| crystal | space group | case | functional | result |
|---|---|---|---|---|
| GaAlO3 | R3c | (11-20) surface, 4.9 Å film | PBEsol | mean distance to the nearest neighbour 1.834 Å; distance between the film's outermost nuclei 4.258 Å; shortest distance between two atoms 1.758 Å |
| SrB6 (strontium hexaboride) | Pm-3m | (110) surface plane, film thickness 8.9 Å | r2SCAN | mean distance to the nearest neighbour 1.871 Å; distance between the film's outermost nuclei 7.609 Å; shortest distance between two atoms 1.622 Å |
| TiNbGeSi3 | C2 | (100) surface, 4.2 Å film | PBEsol | mean distance to the nearest neighbour 2.558 Å; distance between the film's outermost nuclei 2.902 Å; shortest distance between two atoms 2.509 Å |
| CoNiGeSi | P2_1/m | (010) surface plane, film thickness 4.9 Å | PBE | mean distance to the nearest neighbour 2.256 Å; distance between the film's outermost nuclei 3.293 Å; shortest distance between two atoms 2.214 Å |
| MnC2O6 | P2_1/c | 2D slab, 2 monolayers | PBE+D3(BJ) | mean distance to the nearest neighbour 1.360 Å; height between the outermost atoms 7.523 Å; mean spacing of the layers 4.897 Å |
| TlBiS2 (thallium bismuth sulfide) | R-3m | (11-20) surface plane, film thickness 6.2 Å | PBE | mean distance to the nearest neighbour 2.877 Å; distance between the film's outermost nuclei 4.304 Å; shortest distance between two atoms 2.742 Å |
| AuGa2 | Fm-3m | (111) surface plane, film thickness 14.1 Å | PBEsol | mean distance to the nearest neighbour 2.619 Å; distance between the film's outermost nuclei 12.08 Å; shortest distance between two atoms 2.596 Å |
| HfTaTe4 | P2/m | sheet, 1 layer | rev-vdW-DF2 | mean distance to the nearest neighbour 2.826 Å; height between the outermost atoms 3.639 Å; lattice constant a 3.792 Å; lattice constant b 6.581 Å |
| GeSiC | P3m1 | (11-20) surface, 5.0 Å film | PBE | mean distance to the nearest neighbour 1.852 Å; distance between the film's outermost nuclei 4.312 Å; shortest distance between two atoms 1.487 Å |
| Hg5SSe4 | R3m | (11-20) surface, 8.6 Å film | PBEsol | mean distance to the nearest neighbour 2.563 Å; distance between the film's outermost nuclei 7.008 Å; shortest distance between two atoms 2.479 Å |
| Pb2SSe | P4/nmm | (100) surface, 6.4 Å film | PBEsol | mean distance to the nearest neighbour 2.693 Å; distance between the film's outermost nuclei 4.183 Å; shortest distance between two atoms 2.517 Å |
| TiMoC | P3m1 | (11-20) surface plane, film thickness 6.0 Å | PBE | mean distance to the nearest neighbour 2.050 Å; distance between the film's outermost nuclei 4.533 Å; shortest distance between two atoms 1.977 Å |
| KSbS2 | C2/c | (001) surface plane, film thickness 11.7 Å | r2SCAN | mean distance to the nearest neighbour 2.608 Å; distance between the film's outermost nuclei 9.161 Å; shortest distance between two atoms 2.350 Å |
| ordered CsBr0.5I0.5 | P4/mmm | (110) surface plane, film thickness 15.5 Å | r2SCAN | mean distance to the nearest neighbour 3.776 Å; distance between the film's outermost nuclei 12.95 Å; shortest distance between two atoms 3.665 Å |
| Sn3SSeTe | P3m1 | (11-20) surface plane, film thickness 8.5 Å | r2SCAN | mean distance to the nearest neighbour 2.732 Å; distance between the film's outermost nuclei 6.880 Å; shortest distance between two atoms 2.592 Å |
| D023 HfAl3 | I4/mmm | (100) surface, 5.9 Å film | LDA | mean distance to the nearest neighbour 2.785 Å; distance between the film's outermost nuclei 4.151 Å; shortest distance between two atoms 2.756 Å |
| ordered In0.5Ga0.25Al0.25N | P3m1 | (11-20) surface plane, film thickness 8.4 Å | PBE | mean distance to the nearest neighbour 1.955 Å; distance between the film's outermost nuclei 7.158 Å; shortest distance between two atoms 1.814 Å |
| MoTe2 | P21/m | sheet, 2 layers | PBE+D3(BJ) | mean distance to the nearest neighbour 2.725 Å; height between the outermost atoms 10.71 Å; mean spacing of the layers 6.614 Å |
| orthorhombic PtSi | Pnma | (100) surface, 16.8 Å film | PBEsol | mean distance to the nearest neighbour 2.399 Å; distance between the film's outermost nuclei 15.77 Å; shortest distance between two atoms 2.342 Å |
| SiGe2N4 | P2_1/m | (010) surface plane, film thickness 7.6 Å | PBEsol | mean distance to the nearest neighbour 1.752 Å; distance between the film's outermost nuclei 6.707 Å; shortest distance between two atoms 1.629 Å |
| ordered TiSi0.5Ge1.5 | P2/c | (001) surface plane, film thickness 6.5 Å | PBEsol | mean distance to the nearest neighbour 2.587 Å; distance between the film's outermost nuclei 4.682 Å; shortest distance between two atoms 2.439 Å |
| α-cobalt | P6_3/mmc | (0001) surface plane, film thickness 17.8 Å | PBEsol | mean distance to the nearest neighbour 2.410 Å; distance between the film's outermost nuclei 15.78 Å; shortest distance between two atoms 2.389 Å |
| α-cristobalite GeO2 | P41212 | (001) surface, 14.4 Å film | r2SCAN | mean distance to the nearest neighbour 1.725 Å; distance between the film's outermost nuclei 13.49 Å; shortest distance between two atoms 1.623 Å |
| Co2NiSi6 | I4/mmm | (101) surface plane, film thickness 3.7 Å | PBE | mean distance to the nearest neighbour 2.304 Å; distance between the film's outermost nuclei 2.871 Å; shortest distance between two atoms 2.284 Å |